DFT results

| formula | case | theory | remark | ⁷¹Ga quadrupolar coupling constant C_Q [MHz] | asymmetry parameter of the nuclear quadrupole interaction |
|---|---|---|---|---|---|
| non-crystalline In–Ga–Zn oxide with [In]:[Ga]:[Zn] = 3:1:2 | Ga atom (bonded to 4 O; to 5 O without the defect; 2.14 Å from the defect) at an O vacancy (charge +2; the missing O was bonded to 2 In, 1 Ga and 1 Zn; nearest metals In at 2.0 Å, Ga at 2.1 Å, In at 2.6 Å, Zn at 2.8 Å and Zn at 3.2 Å) | DFT-r2SCAN | such values missed their lab check; a learned potential made the glass; includes a lasting rearrangement of the glass | 20.1 | 0.74 |